Simulation summary

Formula & Space group & System & Theory & Remark & Result \\
\hline
TlBa$_{8}$Ag$_{7}$Te$_{8}$F$_{8}$(102) slab & I-4m2, no. 119 & - & r2SCAN+rVV10 & perhaps lowered by a distortion & surface energy 0.5 J/m2 \\
Ta$_{3}$Nb$_{2}$Ge$_{4}$ & P2$_{1}$/c, no. 14 & - & r2SCAN & - & formation energy -0.3 eV/atom \\
CrPt$_{2}$(311) slab & Cmmm, no. 65 & - & RPBE & - & adsorption energy of H by RPBE -0.34 eV \\
Sr$_{3}$Ru$_{2}$O$_{9}$ & P-1, no. 2 & - & r2SCAN & the magnetic order is undecided & magnetic moment 0.0 μB/atom \\
Bi16MgNi7O48 & C2/m & - & r2SCAN+U & without spin-orbit coupling & calculated band gap 0.0 eV \\
Cu$_{5}$Si$_{2}$(31-1) slab & C2/m, no. 12 & - & r2SCAN & - & work function 4.9 eV \\
Sr$_{3}$SnCl$_{8}$(110) slab & I4/mmm, no. 139 & - & r2SCAN & - & surface energy 0.3 J/m2 \\
SbSi$_{3}$Te$_{6}$ & P2$_{1}$/m, no. 11 & - & r2SCAN+rVV10 & - & density 5.66 g/cm³; energy above competing phases 187 meV/atom; cohesive energy 3.16 eV/atom; states at Fermi level 0.36 per eV per atom \\
Ca$_{3}$Pt$_{4}$Al$_{7}$ & C2/m, no. 12 & - & r2SCAN & - & bulk modulus 101 GPa \\
Zr$_{4}$FeCo(110) slab & I422, no. 97 & - & r2SCAN & on (110), next to Co, Fe and Zr & energy of H2's fragments side by side in r2SCAN -1.41 eV \\
Sc6Au5Zn & Cmmm & - & r2SCAN & - & formation energy -0.8 eV/atom \\
FeSi-type ZrSb(210) slab & - & - & r2SCAN & - & work function 4.4 eV \\
Ca$_{4}$CrN$_{4}$(010) slab & Pnma, no. 62 & no spin & r2SCAN & - & surface energy 0.8 J/m2 \\
ordered Cd$_{0.25}$Zn$_{0.75}$S(110) slab & P-43m, no. 215 & - & r2SCAN & - & adsorption energy of whole H2 in r2SCAN -0.14 eV \\
TmAu$_{4}$(110) slab & I4/m, no. 87 & - & r2SCAN & - & surface energy 1.2 J/m2 \\
Ga$_{2}$SiTe & I-42d, no. 122 & - & an optimally tuned hybrid (PBE-based) & - & tuned share of exact exchange at short range 23.2 %; spread of the Wannier function that it's tuned on 2.76 Å² \\
KLi$_{2}$As & Pmmn, no. 59 & - & r2SCAN+rVV10 & - & shear modulus 15 GPa; Young's modulus 37 GPa \\
Ca$_{2}$AgSbO$_{6}$(112) slab & P2$_{1}$/c, no. 14 & - & r2SCAN+rVV10 & - & ionization potential 6.3 eV \\
Zr$_{2}$CoCuGe$_{2}$(10-12) slab & P3m1, no. 156 & no spin & r2SCAN+rVV10 & - & surface energy 2.1 J/m2 \\
CdBe$_{2}$Se$_{3}$ & Fdd2, no. 43 & - & r2SCAN+rVV10 & - & electron effective mass 0.25 m_e \\
CsAuSnS3 & C2/m & - & r2SCAN+rVV10 & - & volume 30 Å³/atom \\
HfTa$_{5}$C$_{6}$(10-1) slab & C2/m, no. 12 & - & the study of adsorption in HSE06+D4 (starting from r2SCAN's structures) & - & adsorption energy of O by HSE06+D4 0.01 eV \\
Bi2Sn2Se5 & P-3m1 & - & HSE06 & - & calculated least direct gap 0.59 eV; calculated band gap with spin-orbit coupling 0.13 eV \\
Bi2Si2O7 & C2/m & - & r2SCAN & - & magnetic moment 0.0 μB/atom \\